With r²SCAN+rVV10, we obtain for Sc<sub>6</sub>Bi<sub>5</sub>Te [C2/m] (remark: metallic, and in good metals electrons carry most of the heat) a bulk-to-shear modulus ratio of 1.69, a longitudinal elastic wave velocity (v<sub>l</sub>) of 3.98 km/s, a transverse sound velocity of 2.29 km/s, an average sound speed v<sub>avg</sub> of 2.54 km/s, a Θ<sub>D</sub> of 254 K and an amorphous limit of the lattice thermal conductivity of 0.54 W/m·K.

With r²SCAN with spin–orbit coupling, we obtain for C<sub>4</sub>H<sub>8</sub>AsOPS<sub>2</sub> [P-1] a magnitude of the valence-band spin splitting of 0.00 meV, an α (VB spin splitting) of 0.00 eV Å, a spin splitting Δ<sub>CB</sub> of 0.00 meV and a conduction-band spin-splitting coefficient α of 0.00 eV Å.

With DFT (r2SCAN), we obtain for ZnIn<sub>4</sub>Ga<sub>5</sub> [C2] a Zn-3d N(E<sub>F</sub>) per eV per Zn atom of 0.015, an In-5s N(E<sub>F</sub>) per eV per In atom of 0.11, an In-5p N(E<sub>F</sub>) per eV per In atom of 0.32, a Ga-4s N(E<sub>F</sub>) per eV per Ga atom of 0.083 and a Ga-4p N(E<sub>F</sub>) per eV per Ga atom of 0.36.

With DFT (r2SCAN), we obtain for CuZn<sub>7</sub> [Fm-3m] a closest Cu–Zn contact distance of 2.68 Å and a Zn–Zn nearest-neighbor distance of 2.68 Å.

With r²SCAN+U, we obtain for Cd2Cr2O7 [P-1] a closest Cr–O contact distance of 1.63 Å and a closest Cd–O contact distance of 2.15 Å.

Calculations on La<sub>2</sub>PdN<sub>2</sub> [I4/mmm] with DFT (r2SCAN) yield a pressure coefficient of the band gap dE_g/dP of 8.8 meV/GPa, a calculated band gap volume deformation potential of -1.02 eV, a calculated volume deformation potential of the minimum direct band gap of -1.02 eV and an incompressibility K of 116 GPa.

With r²SCAN+rVV10 shifted to the HSE06 gap, we obtain for ErTmAg<sub>2</sub>Te<sub>4</sub> [Cmm2] a refractive index in the long-wavelength limit of 3.08, an ε<sub>∞</sub> of 9.51, an index of refraction n for 589 nm light of 3.73, a long-wavelength refractive-index anisotropy of 0.088, a birefringence at 589 nm of 0.051 and a direct absorption edge (α = 1 μm⁻¹) of 1.95 eV.

With hybrid DFT (HSE06), we obtain for CaIn<sub>2</sub>SnO<sub>6</sub> [R3] a calculated E<sub>g</sub>^dir of 3.42 eV, a calculated fundamental gap including spin–orbit effects of 3.35 eV and a calculated SOC-corrected minimum direct gap of 3.42 eV.

Calculations on orthorhombic LiMnO<sub>2</sub> with r²SCAN+U yield an electron effective mass m* of 1.80 m0.

Calculations on Sr2AgAu [Amm2] with DFT (r2SCAN) yield a shear modulus of elasticity of 16.9 GPa, a Young modulus of 43.9 GPa, a Poisson's ratio (μ) of 0.30, a theoretical density of 6.55 g/cm3, an incompressibility K of 36.2 GPa and an elastic anisotropy index Aᵁ of 0.19.

With hybrid DFT (HSE06), we obtain for Ag<sub>3</sub>P<sub>11</sub> [Cm] a calculated band gap of 1.44 eV.

Calculations on La<sub>2</sub>PtZn [P2<sub>1</sub>/m] with DFT (r2SCAN) yield a plasma frequency ω<sub>p</sub> of 3.35 eV, an RMS Fermi velocity of 4.08 ×10⁵ m/s, a ρ<sub>0</sub> × λ of 19.0 ×10⁻¹⁶ Ω m², a smallest intraband plasma frequency of 3.19 eV, a largest principal value of ω<sub>p</sub> of 3.57 eV and a product of bulk resistivity and mean free path (ρ<sub>0λ</sub>) along the optimal axis of 16.9 ×10⁻¹⁶ Ω m².